Relaxed structures from a DFT study of an ordered monolayer of the carboxylic acid C5H10O2 (R-COOH → RCOO* + ½ H2, R = butyl) on bare tetragonal W2N(001), of the β-Mo2N type

They can include metastable forms, forms that only their symmetry keeps from distorting, and reference structures, such as a clean host or a free molecule. Many lattices were held, and may come from another functional. Learned potentials proposed many of the starting structures, and made any amorphous part.

A slab (5 C, 9 H, 4 N, 2 O and 8 W atoms), relaxed in rev-vdW-DF2 with the first 6 atoms held:
28
Lattice="3.0256 -3.0256 0 3.0256 3.0256 0 0 0 36" pbc="T T F"
W 3.026 0 1
N 1.513 -1.513 1.143
W 0 0 1.286
W 1.513 1.513 2.96
N 3.026 0 3.103
W 1.513 -1.513 3.246
N 4.54 -1.51 5.052
W 3.019 3.019 5.134
W 3.01 0.005 5.371
W 1.556 -1.497 7.033
W 4.445 -1.483 7.151
N 3.014 2.963 7.271
O 1.817 -1.33 9.12
O 4.089 -1.259 9.212
C 2.925 -1.129 9.735
H 2.685 0.553 10.888
C 2.8 -0.527 11.108
H 1.835 -0.852 11.532
H 4.894 -0.426 11.64
C 3.936 -0.721 12.106
H 4.028 -1.788 12.371
H 3.604 1.168 13.092
C 3.688 0.103 13.372
H 2.703 -0.173 13.793
H 5.756 0.208 14.069
C 4.756 -0.056 14.452
H 4.804 -1.092 14.821
H 4.548 0.596 15.316

A slab (5 C, 9 H, 4 N, 2 O and 8 W atoms), relaxed in rev-vdW-DF2 with the first 6 atoms held:
28
Lattice="3.0256 -3.0256 0 3.0256 3.0256 0 0 0 36" pbc="T T F"
W 3.026 0 1
N 1.513 -1.513 1.143
W 0 0 1.286
W 1.513 1.513 2.96
N 3.026 0 3.103
W 1.513 -1.513 3.246
N 1.514 1.514 5.05
W 6.042 -0.007 5.138
W 3.01 0.003 5.375
W 1.555 -1.494 7.044
W 4.447 -1.493 7.149
N 3.006 2.96 7.274
O 1.827 -1.296 9.158
O 4.102 -1.283 9.188
C 2.951 -1.108 9.739
H 3.091 0.613 10.844
C 2.995 -0.462 11.096
H 3.949 -0.748 11.57
H 0.884 -0.359 11.564
C 1.829 -0.653 12.058
H 1.728 -1.718 12.325
H 2.139 1.24 13.046
C 2.048 0.176 13.327
H 3.026 -0.099 13.767
H 2.995 -2.74 13.991
C 0.962 0.02 14.39
H 3.932 2.008 14.758
H 1.159 0.671 15.256

A slab (5 C, 9 H, 4 N, 2 O and 8 W atoms), relaxed in rev-vdW-DF2 with the first 6 atoms held:
28
Lattice="3.0256 -3.0256 0 3.0256 3.0256 0 0 0 36" pbc="T T F"
W 3.026 0 1
N 1.513 -1.513 1.143
W 0 0 1.286
W 1.513 1.513 2.96
N 3.026 0 3.103
W 1.513 -1.513 3.246
N 4.537 -1.513 5.052
W 0.011 0.007 5.138
W 3.019 0.012 5.369
W 4.52 1.461 7.038
W 4.517 -1.412 7.153
N 0.081 0.02 7.27
O 4.501 1.207 9.128
O 4.504 -1.071 9.229
C 4.673 0.094 9.747
H 3.31 -2.694 10.92
C 5.253 0.212 11.128
H 1.897 -1.849 11.551
H 2.323 1.142 11.655
C 5.053 -0.926 12.122
H 3.985 -1.018 12.384
H 0.889 -0.602 13.114
C 2.848 2.344 13.391
H 5.602 0.307 13.808
H 2.948 0.279 14.097
C 2.682 1.281 14.474
H 1.642 1.235 14.836
H 3.328 1.493 15.341

A slab (10 C, 18 H, 12 N, 4 O and 24 W atoms), relaxed in rev-vdW-DF2 with the first 18 atoms held:
68
Lattice="-3.0256 9.0769 0 -6.0513 0 0 0 0 36" pbc="T T F"
W -3.026 0 1
W -6.051 3.026 1
W -3.026 6.051 1
N -1.513 1.513 1.143
N -4.538 4.538 1.143
N -7.564 7.564 1.143
W 0 0 1.286
W -3.026 3.026 1.286
W -6.051 6.051 1.286
W -4.538 1.513 2.96
W -1.513 4.538 2.96
W -4.538 7.564 2.96
N -3.026 0 3.103
N -6.051 3.026 3.103
N -3.026 6.051 3.103
W -1.513 1.513 3.246
W -4.538 4.538 3.246
W -7.564 7.564 3.246
N -4.534 1.514 5.087
W -3.018 3.044 5.145
N -7.559 4.545 5.052
W -6.058 6.036 5.113
N -4.536 7.559 5.058
W -3.048 9.062 5.165
W -6.047 3.028 5.36
W -3.02 6.039 5.381
W -6.045 9.047 5.363
W -1.495 1.548 7.036
W -7.533 7.584 6.997
W -4.525 1.432 7.102
W -4.551 4.588 7.05
W -1.513 4.444 7.161
W -4.483 7.52 7.163
N -3.102 2.999 7.29
N -6.113 6.061 7.261
N -3.031 9.06 7.376
O -1.437 1.811 9.117
O -1.516 4.082 9.249
O -4.47 4.875 9.169
O -4.397 7.15 9.216
H -3.856 1.235 9.461
C -1.656 2.906 9.749
C -4.427 5.997 9.784
H -8.894 9.013 10.243
C -4.186 1.299 10.532
H -4.832 2.192 10.605
H -7.372 8.214 10.713
C -4.971 0.036 10.87
H -2.27 0.6 11.239
C -2.141 2.761 11.171
C -4.334 5.995 11.29
C -2.934 1.467 11.404
H -2.741 3.653 11.412
H -5.129 4.003 11.516
H -3.279 5.758 11.537
H -4.516 7.021 11.646
H -1.261 2.783 11.839
H -6.316 5.283 11.78
H -5.288 0.042 11.929
C -5.266 4.996 11.978
H -3.239 1.439 12.467
C -5.017 4.908 13.484
H -3.956 4.647 13.658
H -5.755 2.874 13.763
H -5.165 5.903 13.94
H -6.98 4.135 14.046
C -5.914 3.884 14.177
H -5.714 3.835 15.258

A slab (10 C, 18 H, 12 N, 4 O and 24 W atoms), relaxed in rev-vdW-DF2 with the first 18 atoms held:
68
Lattice="-3.0256 9.0769 0 -6.0513 0 0 0 0 36" pbc="T T F"
W -3.026 0 1
W -6.051 3.026 1
W -3.026 6.051 1
N -1.513 1.513 1.143
N -4.538 4.538 1.143
N -7.564 7.564 1.143
W 0 0 1.286
W -3.026 3.026 1.286
W -6.051 6.051 1.286
W -4.538 1.513 2.96
W -1.513 4.538 2.96
W -4.538 7.564 2.96
N -3.026 0 3.103
N -6.051 3.026 3.103
N -3.026 6.051 3.103
W -1.513 1.513 3.246
W -4.538 4.538 3.246
W -7.564 7.564 3.246
W -6.048 0.014 5.112
N -4.544 1.504 5.056
N -1.516 4.537 5.094
N -4.541 7.57 5.052
W -3.034 3.007 5.164
W -6.027 6.066 5.161
W -3.03 0.015 5.387
W -6.053 3.026 5.364
W -3.028 6.079 5.358
W -4.552 4.511 7.049
W -7.597 7.546 7.001
W -1.512 1.46 7.055
W -7.58 4.611 7.099
W -4.544 1.627 7.166
W -4.577 7.588 7.154
N -2.951 3.057 7.326
N -9.021 9.075 7.259
N -6.051 6.065 7.365
O -4.676 4.255 9.138
O -1.75 1.143 9.17
O -4.704 1.981 9.238
O -4.737 7.949 9.186
H -7.251 7.689 9.562
C -1.9 0.012 9.748
C -4.681 3.145 9.782
H -3.055 6.159 10.284
H -7.515 5.416 10.594
C -7.497 7.592 10.648
C -2.133 6.249 10.88
H -8.192 8.425 10.86
C -5.428 9.037 11.172
H -3.011 0.863 11.343
C -4.681 3.245 11.286
H -5.559 6.884 11.289
H -6.744 2.648 11.549
C -6.215 7.754 11.47
H -3.676 2.943 11.642
H -4.807 4.306 11.55
H -5.582 1.325 11.701
H -1.531 0.034 11.846
H -2.394 6.117 11.946
C -5.752 2.384 11.962
H -6.473 7.742 12.546
C -5.751 2.561 13.48
H -5.923 3.627 13.72
H -1.762 1.934 13.824
H -4.746 2.318 13.873
H -0.567 0.628 14.007
C -0.747 1.701 14.187
H -0.735 1.863 15.275

A slab (10 C, 18 H, 12 N, 4 O and 24 W atoms), relaxed in rev-vdW-DF2 with the first 18 atoms held:
68
Lattice="-3.0256 9.0769 0 -6.0513 0 0 0 0 36" pbc="T T F"
W -3.026 0 1
W -6.051 3.026 1
W -3.026 6.051 1
N -1.513 1.513 1.143
N -4.538 4.538 1.143
N -7.564 7.564 1.143
W 0 0 1.286
W -3.026 3.026 1.286
W -6.051 6.051 1.286
W -4.538 1.513 2.96
W -1.513 4.538 2.96
W -4.538 7.564 2.96
N -3.026 0 3.103
N -6.051 3.026 3.103
N -3.026 6.051 3.103
W -1.513 1.513 3.246
W -4.538 4.538 3.246
W -7.564 7.564 3.246
N -4.546 1.506 5.049
W -6.046 0.011 5.1
N -1.517 4.539 5.094
N -4.537 7.57 5.064
W -3.038 3.012 5.155
W -6.022 6.067 5.171
W -3.036 0.009 5.381
W -6.046 3.031 5.359
W -3.034 6.078 5.365
W -1.499 1.461 7.036
W -7.607 7.542 6.999
W -4.56 4.5 7.053
W -7.576 4.615 7.099
W -4.525 1.613 7.159
W -4.612 7.599 7.171
N -9.02 9.067 7.247
N -2.944 3.059 7.311
N -6.056 6.064 7.388
O -1.587 1.203 9.136
O -4.658 4.202 9.136
O -4.56 1.932 9.236
O -4.725 8.007 9.217
C -1.649 0.09 9.77
C -4.474 3.1 9.771
H -2.903 5.509 10.031
H -6.462 5.256 10.428
H -1.964 3.223 10.642
H -7.044 6.856 10.893
C -2.509 5.286 11.038
C -7.119 5.784 11.138
C -4.064 3.218 11.213
C -1.619 0.125 11.272
H -5.573 0.662 11.324
C -2.626 3.788 11.325
H -2.854 8.003 11.429
H -1.995 1.1 11.617
H -4.119 2.223 11.678
H -4.767 3.891 11.735
H -3.161 5.836 11.745
H -5.301 8.405 11.657
C -3.21 8.984 11.782
H -6.709 5.639 12.154
H -2.265 3.588 12.352
C -3.122 9.053 13.306
H -4.032 0.5 13.438
H -7.378 7.83 13.516
H -0.462 0.962 13.649
H -3.808 8.304 13.743
C -7.756 8.818 13.828
H -7.717 8.862 14.927
